Q: What does r2SCAN meta-GGA give for Th6IrS4 (space group Cmcm, No. 63)?
A: The net magnetization is 0.0 Bohr magnetons per atom.

Task: estimate the r2SCAN meta-GGA result for Mg7AlTi16O32 (space group P-43m, No. 215).
Answer: net magnetization 0.0 Bohr magnetons per atom